Compound & Space group & Method & Result \\
\hline
PaTi$_6$Sn$_4$ & R$\bar{3}$m & r2SCAN & resistivity × MFP, worst axis 38.4 ×10⁻¹⁶ Ω m²; spin polarization of the current 9 % \\
EuNi$_5$In & R$\bar{3}$m & r2SCAN & resistivity × MFP, worst axis 23.2 ×10⁻¹⁶ Ω m²; spin polarization of the current -28 % \\
Cu$_2$GaSe$_2$S & Cc & r2SCAN & resistivity × MFP, worst axis 36.2 ×10⁻¹⁶ Ω m² \\
Ca$_6$ZnIn$_3$ & P2$_1$/m & r2SCAN & resistivity × MFP, worst axis 103 ×10⁻¹⁶ Ω m² \\
Ni$_2$SiAs & Pbca & r2SCAN & resistivity × MFP, worst axis 29.7 ×10⁻¹⁶ Ω m² \\
CaLa$_2$Pt & R3m & r2SCAN & resistivity × MFP, worst axis 71.9 ×10⁻¹⁶ Ω m²; spin polarization of the current 11 % \\
Sc10In3Bi3 & P-62m & r2SCAN & resistivity × MFP, worst axis 75.7 ×10⁻¹⁶ Ω m²; spin polarization of the current 14 % \\
Sr5Pd2In & I4/mcm & r2SCAN & resistivity × MFP, worst axis 60.4 ×10⁻¹⁶ Ω m² \\